First-principles data

crystal; system; functional; remark; fraction of the surface covered by the molecules' van der Waals spheres; diameter of the widest opening [Å]; mean height of the molecules' top atoms above the surface [Å]
bare C54-TiSi2(001); inhibitor layer of butanethiol (bound by BuSH → C4H9S* + H*), 1.57 nm² cell, 0.6 molecules per nm²; r²SCAN+rVV10; the slab has a lower form; 0.25; 8.8; 4.9
clean CoSi2(111) terminated by a Si-Co-Si trilayer; inhibitor layer of (dimethylamino)trimethylsilane (bound by SiMe3(NMe2) → SiC5H14N* + H*), 1.10 nm² slab cell, inhibitor loading 0.9 molecules/nm²; r²SCAN+rVV10; -; 0.37; 5.4; 6.4
amorphous SiO2 film surface with an areal OH density of 4.1/nm²; inhibitor layer of butylphosphonic acid (bound by BuPO3H2 + OH* → PC4H10O3* + H2O), 1.45 nm² slab cell, inhibitor loading 0.7 molecules/nm²; r²SCAN+rVV10; "one patch of a glass that a learned potential made; the reference surface relaxed to a lower form; the slab has a lower form"; 0.22; 9.5; 6.5
bare (111) face of copper; inhibitor layer of butylphosphonic acid (bound by BuPO3H2 → PC4H10O3* + ½ H2), 1.48 nm² slab cell, inhibitor loading 0.7 molecules/nm²; r²SCAN+rVV10; -; 0.27; 8.8; 5.1
a-Si3N4 with an areal density of 4.3 per nm² for NH2 and 4.3 per nm² for NH; inhibitor layer of imidazole (bound by imidazole → C3H3N2* + H*, opening a bond of the surface), 1.16 nm² slab cell, inhibitor loading 0.9 molecules/nm²; r²SCAN+rVV10; "one patch of a glass that a learned potential made; sensitive to the site; the slab has a lower form; this layer may not form"; 0.22; 8.6; 3.5
bare (110) face of tungsten; inhibitor layer of butyltrihydroxysilane (bound by Si(nBu)(OH)3 → SiC4H11O3* + ½ H2), 1.48 nm² slab cell, inhibitor loading 0.7 molecules/nm²; r²SCAN+rVV10; -; 0.28; 7.9; 5.2
Cu2O(100) with 5.6 bridging OH per nm² (a model of copper's native oxide); inhibitor layer of butanal (bound by butanal → C4H8O*), 1.43 nm² cell, 0.7 molecules per nm²; r²SCAN+rVV10; "sensitive to the site; this layer may not form"; 0.19; 10.4; 3.9
amorphous Al2O3 film surface with an areal OH density of 7.2/nm²; inhibitor layer of chlorotrimethylsilane (bound by SiMe3Cl + H* → SiC3H9* + HCl), 1.11 nm² slab cell, inhibitor loading 0.9 molecules/nm²; r²SCAN+rVV10; "one patch of a glass that a learned potential made; the slab has a lower form"; 0.26; 8.4; 3.7